Simulation summary

hexagonal AuGa (space group P-6m2) was studied in N12 (remark: without LO-TO splitting), where its highest zone-center phonon equals 150 cm⁻¹.

In8PAs3Sb4 (space group R3m) was studied in PET-MAD-S 1.6 (machine-learned potential) (remark: without LO-TO splitting), where its highest zone-center phonon equals 311 cm⁻¹.

tetragonal ordered Cd0.6Mg0.4Se0.2Te0.8 (space group I-4m2) (under 1 GPa) was studied in GGA-PBEsol (remark: without LO-TO splitting), where its highest zone-center phonon equals 273 cm⁻¹.

tetragonal K2SrSnTe4 (space group I-42m) (+1.5% uniaxial deformation along [100]) was studied in SevenNet-0+D3(BJ) (machine-learned potential), where its energy relative to the unstrained cell equals 0.600 meV/atom and its uniaxial stress, positive in tension equals 0.377 GPa.

Within r2SCAN meta-GGA, orthorhombic BeZn2S3 (space group Imm2) (under 6 GPa) is found to have a lattice constant a of 3.593 Å, a lattice constant b of 10.82 Å, a lattice constant c of 5.138 Å, a density of 3.925 g/cm³, a mean distance to the nearest neighbour of 2.141 Å and a shortest distance from Be to its first shell of neighbours of 2.062 Å.

Within PET-OMat-S (machine-learned potential), In2S (space group C2/m) is found to have a lowest optical phonon at the zone centre (negative if imaginary) of 32.90 cm⁻¹.

monoclinic Cu2MgSiSeTe3 (space group Cm) was studied in r2SCAN meta-GGA (remark: doubtful), where its electron effective mass equals 0.35 electron masses.

Within DFT-LDA, cubic YAlF6 (space group Fm-3m) is found to have a volume of 15.2 Å³ per atom.

Within HSE06 hybrid DFT, SnPbS2 (space group P-3m1) is found to have a density of states within about 0.4 eV of the Fermi level of 0.046 states/eV per atom and a highest zone-centre vibration of the computed cell of 236.2 cm⁻¹.

Within HSE06 hybrid DFT, hexagonal CdYAl (space group P6_3/mmc) is found to have a bulk modulus of 67 GPa.

Within r2SCAN meta-GGA, Li2GeF6 (space group P-31m) is found to have a static dielectric constant of 6.8.

tetragonal ordered Mg0.5Cd0.25Zn0.25Te (space group I-4) was studied in DD-RSH-CAM, where its computed band gap equals 2.85 eV.

trigonal Ti2WAl3 (space group P-3m1) was studied in r2SCAN meta-GGA, where its density equals 6.394 g/cm³, its mean distance to the nearest neighbour equals 2.657 Å, its lattice constant a equals 4.464 Å, its lattice constant c equals 5.425 Å and its mean distance from the W site to its 14 nearest neighbours equals 2.879 Å.

Within rev-vdW-DF2, orthorhombic Pb4SnS3Se2 (space group Imm2) (-2% equibiaxial strain in (100)) is found to have an energy relative to the unstrained cell of 7.030 meV/atom and a mean in-plane stress, positive in tension of -2.052 GPa.

rhombohedral BaAuZn2 (space group R-3m) was studied in TM, where its density of states within about 0.2 eV of the Fermi level equals 0.700 states/eV per atom and its mean Fermi velocity equals 4.986 10⁵ m/s.

Within MACE-MPA-0 (machine-learned potential), YSc2InN4 (space group I-4m2) (-0.8% biaxial strain in the (001) plane) is found to have a volume of 12.6 Å³ per atom.

Experiment gives unstrained TiO2 (anatase, I41/amd) a smallest direct gap of 3.5 eV. Within r2SCAN0, anatase TiO2 (space group I41/amd) (+2% biaxial strain in the (100) plane) is found to have a computed smallest direct gap of 5.026 eV.

Within r2SCAN-L, cubic ordered Hf0.5Zr0.5Rh2 (space group F-43m) is found to have a density of states within about 0.2 eV of the Fermi level of 1.067 states/eV per atom.

cubic Y4As3N (space group Pm-3m) was studied in r2SCAN meta-GGA, where its formation energy equals -1.56 eV per atom.

Within SevenNet-0 (machine-learned potential), Ba2CuAgN (space group P4/mmm) is found to have a lowest optical phonon at the zone centre (negative if imaginary) of 45.82 cm⁻¹.

Within DFT-LDA, hexagonal Hf4InGeN2 (space group P-6m2) is found to have a formation energy of -1.45 eV per atom.

tetragonal LiBiTi2O6 (space group P4mm) was studied in PBE0 (remark: doubtful: the cell is unstable against strain in DFT), where its elastic constant C11 equals 232.7 GPa, its elastic constant C12 equals 21.34 GPa, its elastic constant C13 equals 46.52 GPa, its elastic constant C33 equals 56.24 GPa and its elastic constant C44 equals -14.78 GPa.

tetragonal ordered Cd0.75Zn0.25Pt (space group I4/mmm) was studied in PET-OMAD-S (machine-learned potential), where its volume equals 16.0 Å³ per atom.

cubic BaOsO3 (space group Pm-3m) (under 8 GPa) was studied in r2SCAN meta-GGA, where its lowest optical phonon at the zone centre (negative if imaginary) equals 137.7 cm⁻¹.

Within DD-RSH-CAM, rhombohedral MgAl2Se4 (space group R-3m) is found to have a computed band gap of 2.50 eV.

Within rVV10, HfTiSe2Te2 (space group Pm) (+1% biaxial strain in the (100) plane) is found to have a density of states within about 0.2 eV of the Fermi level of 0.361 states/eV per atom, an energy relative to the unstrained cell of 1.479 meV/atom and a mean in-plane stress, positive in tension of 0.953 GPa.

Within r2SCAN+rVV10, rhombohedral SnGe2Sb2Te6 (space group R3m) (under 4 GPa) is found to have a density of states within about 0.4 eV of the Fermi level of 0.234 states/eV per atom.

Within PET-OMAD-S (machine-learned potential), Zr6Ta3Ir2Rh (space group Cmmm) is found to have a volume of 18.4 Å³ per atom.

Within RPA@r2SCAN, rhombohedral YZrPSe (space group R3m) is found to have a formation energy of -1.70 eV per atom.

Within PET-MAD-S 1.6 (machine-learned potential), triclinic ordered CsTaTe0.5S0.5Se2 (space group P1) (remark: without LO-TO splitting) is found to have a highest zone-center phonon of 418 cm⁻¹.

tetragonal ordered CdS0.25Te0.75 (space group I-42m) was studied in AM05, where its volume equals 32.0 Å³ per atom.

monoclinic CsLiSnBr4Cl2 (space group C2) was studied in WC, where its computed band gap equals 1.93 eV.